## SiO₂/4H-SiC stack with (0001) and (000-1) interfaces, C atom (bonded to 1 N at 1.54 Å and 3 Si at 1.92 to 2.08 Å; bonded to the added N; 1.3 Å into the 4H-SiC from the interface at the Si face (0001) of 4H-SiC) at a Si dangling bond (backed by three C) with N in place of the Si (charge +1; spin moment 1 μB; 1.2 Å into the 4H-SiC from the interface at the Si face (0001) of 4H-SiC) in a stack
HSE06 results
remark: one small model of the interface
ground-state IAO charge of C: -0.61 e